r²SCAN+rVV10 run on GaN(0001) carrying 0.75 F per outermost Ga atom, with 1.9 N/nm² each replaced by 3 F, 1.05 nm² surface cell (remark: the polar slab has an unscreened field) finished: highest occupied level of the slab's upper half (relative to vacuum) = -8.14 eV, lowest unoccupied level of the slab's upper half (relative to vacuum) = -5.60 eV
optB88-vdW//rev-vdW-DF2 run on CH3O on Ru(10-15) in the presence of preadsorbed EtCp (1.8 ligands/nm²), surface cell area 1.69 nm² (remark: the same calculation in rev-vdW-DF2 missed its lab check on clean surfaces) finished: formation energy (against CH4(g), H2O(g) and H2(g)) = -0.02 eV
r2SCAN run on ordered Hf0.5Zr0.5O2 (space group Pc), Y at the Zr position paired with an O vacancy, 1Hf+2Zr-coordinated O site (mean 2.11 Å), net spin polarization 0 μB in the +1 charge state and 1 μB in the 0 charge state finished: mass-weighted displacement ΔQ between the charge states (+1/0) = 3.03 amu^½ Å, largest displacement of an atom between the charge states (+1/0) = 0.24 Å
r2SCAN run on Cl at an O vacancy near the interface of a HfO2/SiO2 stack on Si(001), interface 1 (upper Si(001) against SiO2) + 0.1 Å into a-SiO2 (remark: one site in one model; the passivant doesn't stay bonded at the defect; its depth differs with its charge; not checked against measurements) finished: passivation reaction energy (negative if exothermic) exchanging atoms with Cl2 molecules (Fermi level at mid-gap of Si) = -2.92 eV, passivation reaction energy (negative if exothermic) from HCl, releasing 1/2 H2 (Fermi level at mid-gap of Si) = -1.95 eV
r²SCAN + T-matrix and Boltzmann transport run on zinc-blende ZnTe, Sb at the Zn position, +1 charge state, excluding phonon scattering by free carriers (remark: this method missed its lab check on dopants that give free carriers; the defect's scattering is probably a little low) finished: lattice thermal conductivity at 300 K (1e17 defects/cm³) = 17.9 W/(m K), lattice thermal conductivity at 300 K (1e18 defects/cm³) = 16.5 W/(m K), lattice thermal conductivity at 300 K (1e19 defects/cm³) = 12.5 W/(m K), lattice thermal conductivity at 300 K (1e20 defects/cm³) = 7.42 W/(m K), lattice thermal conductivity at 300 K (1e21 defects/cm³) = 3.00 W/(m K)
HSE06 run on Ti_Mo point defect in 1L Janus MoSSe (2H), free-standing (remark: such sites, shapes and spins missed their lab check) finished: Bader charge of the Ti atom (charge -1) = 1.66 e, net spin moment (charge -2) = 0.0 μB, distance from the Ti atom to its nearest neighbour, S (charge -2) = 2.40 Å, Bader charge of the Ti atom (charge -2) = 1.65 e
HSE06 on r²SCAN+rVV10 geometries run on a free-standing (10-10) film of 5 cation layers cut from hexagonal (P-3m1) La2O3, indexed on a 3.9 × 3.9 × 6.1 Å cell, bare (remark: not checked against measurements) finished: surface energy (mean of both faces) = 1.33 J/m², energy relative to the bulk hexagonal (P-3m1) phase = 397.9 meV per cation, magnitude of the difference between its faces' vacuum levels = 0.03 eV
HSE06 run on 3C-carborundum, Mn at the Si position, total magnetization (μB): 3 for q = 0, 4 for q = -1 finished: transition level above valence band (0/-1) = 1.61 eV, transition level below conduction band (0/-1) = 0.62 eV
RPBE//rev-vdW-DF2 run on CH3OH(ads) → CH2OH(ads) + H(ads) on MeCp-covered Rh(111) (1.9 MeCp/nm²), surface cell area 1.57 nm² (remark: not checked against measurements) finished: reaction energy (each species adsorbed separately) = 0.32 eV
BEEF-vdW + harmonic transition-state theory on rescaled rev-vdW-DF2 geometries and vibrations run on outward diffusion of O at the Pd(111) surface, the most weakly bound atom of an adsorbed layer of 5.0 O atoms/nm² (3 per cell), with the others left on the surface, from its most stable site up to 2.15 Å deep to that on the surface (remark: not checked against measurements) finished: log10 of the rate constant in s⁻¹ (200 °C) = 11.9, log10 of the rate constant in s⁻¹ (300 °C) = 12.1, log10 of the rate constant in s⁻¹ (400 °C) = 12.2
r²SCAN+rVV10 run on single Cr adatom on uncoated RuAl(110) (remark: this method missed its lab check on metal adatoms; the program warned about an electronic state; the slab's magnetism may be an artefact) finished: adsorption energy from the free atom (negative if bound) = -3.114 eV
HSE06 on r²SCAN geometries run on amorphous ternary oxide containing indium and zinc in a mole ratio of 2 to 1, O atom (bonded to 1 In and 2 Zn; 3.71 Å from the defect) at interstitial H (charge -1; as a hydroxyl; nearest metals Zn at 2.4 Å, In at 2.8 Å, In at 2.9 Å, In at 3.0 Å and In at 3.1 Å) (remark: such values missed their lab check; a learned potential made the glass; metals trap two of the electrons, and in HSE06 such forms are almost never as stable as charge +1; the sign means little, as η is near 1) finished: quadrupole coupling C_Q of ¹⁷O = 1.94 MHz
LAK on r²SCAN geometries run on amorphous Ga-Zn oxide (Ga:Zn = 1:5), Zn atom (bonded to 4 O; 3.49 Å from the defect) at an O vacancy holding two H (charge +2; as one H on metal and a hydroxyl; the missing O was bonded to 4 Zn; nearest metals Zn at 1.9 Å, Zn at 2.0 Å, Zn at 2.4 Å, Zn at 2.7 Å and Zn at 3.5 Å) (remark: such values missed their lab check; a learned potential made the glass; the sign means little, as η is near 1) finished: quadrupole coupling C_Q of ⁶⁷Zn = 13.2 MHz
rev-vdW-DF2 run on NiCp2 adsorbed on bare TiN(100), coverage 0.86 × 10¹⁴ cm⁻², molecular state (remark: partly dissociated, with a bond stretched by over 18%; at best metastable, as a reacted form is lower in r2SCAN+rVV10) finished: shortest bond from adsorbate Ni to surface Ti = 2.50 Å
G0W0@ωB97X-D3(BJ)//ωB97X-D3(BJ) run on gaseous GeCp2, name: bis(cyclopentadienyl)germanium finished: binding energy of occupied level 1 (counted from the highest, with levels of like energy grouped) = 8.0 eV, binding energy of occupied level 2 (counted from the highest, with levels of like energy grouped) = 9.3 eV, binding energy of occupied level 3 (counted from the highest, with levels of like energy grouped) = 9.4 eV, binding energy of occupied level 4 (counted from the highest, with levels of like energy grouped) = 9.6 eV, binding energy of occupied level 5 (counted from the highest, with levels of like energy grouped) = 12.9 eV, binding energy of occupied level 6 (counted from the highest, with levels of like energy grouped) = 13.2 eV
DD-r²SCAN run on cubic zinc monosulfide, Ge at the Zn position, total magnetization (μB): 0 for q = +2, 1 for q = +1 finished: mass-weighted displacement ΔQ between the charge states (+2/+1) = 2.44 amu^½ Å, largest displacement of an atom between the charge states (+2/+1) = 0.17 Å
ωB97X-D3(BJ) run on the product complex of the gas-phase ligand exchange In(CH3)3 + TiCl4 → In(CH3)2Cl + Ti(CH3)Cl3, singlet finished: Ti-C distance (bond that the reaction forms) = 2.04 Å, Ti-C Mayer bond order (bond that the reaction forms) = 1.21
LAK on r²SCAN geometries run on amorphous InGaZnO4 (cooled at 3 K/ps), In atom (bonded to 6 O; 3.44 Å from the defect) at an O vacancy with one H 2.3 Å away (charge -1; as H on metal; the missing O was bonded to 2 In and 1 Ga; the metals nearest to the vacant site are Ga at 1.4 Å, In at 1.8 Å, In at 2.2 Å, Ga at 3.3 Å and Zn at 3.5 Å) (remark: such values missed their lab check, which had only other elements; a learned potential made the glass; metals trap two of the electrons, and in HSE06 such forms are almost never as stable as charge +1) finished: quadrupole coupling C_Q of ¹¹⁵In = 134 MHz
HSE06 on r²SCAN geometries run on amorphous multicomponent oxide with In, Ga and Zn cations in a mole ratio of 3:1:2, O atom (bonded to 1 In, 1 Ga and 1 Zn; 3.06 Å from the defect) at an O vacancy with one H 2.1 Å away (charge -1; as H on metal; the missing O was bonded to 3 In; the metals nearest to the vacant site are In at 1.8 Å, In at 2.1 Å, In at 2.5 Å, In at 3.7 Å and In at 3.7 Å) (remark: such values missed their lab check; a learned potential made the glass; the structure isn't a minimum in HSE06; it may ionize in a larger cell; metals trap two of the electrons, and in HSE06 such forms are almost never as stable as charge +1) finished: quadrupole coupling C_Q of ¹⁷O = -4.66 MHz
ωB97X-D3(BJ) run on gas-phase reaction Mo(MeCp)(CO)2(NO) + SiH(OSiH3)3 → MoH(CO)2(NO) + Si(OSiH3)3(cyclo[C(CH3)CHCHCHCH]), second reactant: a molecular model of a hydride; surface modeled: silica finished: activation entropy at 298 K and 1 bar (from separated reactants, singlet path) = -236.4 J/(mol K), zero-point contribution to the activation enthalpy (from separated reactants, singlet path) = 4.1 kJ/mol
r²SCAN+rVV10 run on ZnO in the flat-layer P6_3/mmc-type hexagonal structure (planarity imposed), cation sites 8.33% occupied by Ga and 4.17% vacant for charge neutrality, fully relaxed, single Zn42Ga4O48 SQS (remark: not checked against measurements) finished: energy relative to the wurtzite phase = 81.5 meV per formula unit
r²SCAN+rVV10 run on α-PbO2-type TiO2 with 1 Sb for Ti and 1 N for O in 16 formula units, lowest arrangement found, stress-free (remark: this method missed its lab check; these methods wrongly put other TiO2 phases below rutile; the α-PbO2-type cell's phonons weren't tested) finished: energy relative to the rutile phase = -26.1 meV per formula unit
harmonic transition-state theory on optB88-vdW//rev-vdW-DF2 run on reaction Ni(CH2CHCH2)(Cp)* → Ni(CH2CHCH2)* + (Cp)* on Al/Ni-terminated NiAl(110) precovered with 12.8 Al per nm², surface cell area 0.94 nm² (remark: the same calculation in rev-vdW-DF2 missed its lab check on clean surfaces' barriers; the barrier may be far too high, as the path may not begin at the reactant's lowest pose; the saddle has no imaginary mode on a rigid slab; DFT didn't follow the whole path) finished: log10 of the reaction probability per collision from the gas (300 °C) = 0.0
rev-vdW-DF2 run on OCCH2CC(O)O adsorbed on the Ir(100) surface (remark: this method missed its lab check) finished: formation energy (against H2O(g), CH4(g) and H2(g)) = 4.44 eV
rev-vdW-DF2 run on single F adatom on 1L h-BN (remark: not checked against measurements) finished: adsorption energy from the free atom (negative if bound) = -2.002 eV
ωB97M-V//ωB97X-D3(BJ) run on gaseous SiF3(hmds), name: (bis(trimethylsilyl)amino)trifluorosilane (remark: not checked against measurements; the ion is at best metastable; a dipole-bound anion wouldn't show in this basis) finished: adiabatic electron affinity = -0.80 eV
CCSD(T)//ωB97X-D3(BJ) run on the gas-phase dissociative ionization e⁻ + YH(NMe2)2 → Y(NMe2)2 + H⁺ + 2 e⁻ (remark: not checked against measurements) finished: thermochemical threshold energy at 0 K = 16.64 eV
r2SCAN run on excess Re atom in non-crystalline Ru50Zr50, initial guess: largest voids, structure relaxed, mean across sites (remark: not checked against measurements; a learned potential made the glass) finished: solution energy (against bulk Re) = 0.82 eV, solution energy at the easiest hop's saddle (against bulk Re) = 1.86 eV
r²SCAN ΔSCF on r²SCAN+rVV10 geometries run on uncovered (110) face of tungsten, C atom (bonded to H, 2 C and Ru; one of 2 alike) of intact adsorbed tricarbonyl(1,3-cyclohexadiene)ruthenium, θ = 0.88 nm⁻² (remark: its lab check passed, but had no case like this; partly dissociated, with a bond stretched by over 18%) finished: core-level C 1s binding energy (from the Fermi level, calibrated to one measured line) = 284.17 eV
DD-r²SCAN + one-dimensional multiphonon theory with HSE06 coupling run on monoclinic HfO2 (space group P21/c), In on Hf's site next to interstitial H, net spin 1 μB at charge +1 and 0 μB at charge 0 (remark: the host also self-traps holes; from an extrapolated curve; near or past the s-wave limit, so it only shows fast capture; such values missed their lab check badly, and real capture can be far faster) finished: direct multiphonon capture cross-section at 300 K (hole capture at charge 0) = 2.8e-14 cm²
a collision-limit estimate on ωB97M-V//PBE0-D3(BJ) run on gas-phase reaction ZnCpMe → ZnMe + Cp (remark: not checked against measurements; unsure, as CCSD(T) disagrees) finished: log10 of an upper bound on the high-pressure rate constant in s⁻¹ (200 °C) = -14.3, log10 of an upper bound on the high-pressure rate constant in s⁻¹ (300 °C) = -8.5, log10 of an upper bound on the high-pressure rate constant in s⁻¹ (400 °C) = -4.3
r2SCAN run on amorphous multicomponent oxide with In, Ga and Zn cations in a mole ratio of 4:1:1, O atom (bonded to 2 In and 1 Ga; 4.00 Å from the defect) at an O vacancy holding one H (charge -1; as H on metal; the missing O was bonded to 4 In; nearest metals In at 1.9 Å, In at 1.9 Å, In at 2.2 Å, In at 2.7 Å and In at 3.9 Å) (remark: not checked against measurements; a learned potential made the glass; it may ionize in a larger cell; metals trap two of the electrons, and in HSE06 such forms are almost never as stable as charge +1; without the cell's charged background, about 0.2 eV higher per unit of positive charge; with the core hole its sign may differ) finished: initial-state O 1s binding-energy shift (relative to its element's mean in the defect-free film) = 0.05 eV, initial-state O 1s binding-energy shift (relative to the same atom without the defect) = 0.07 eV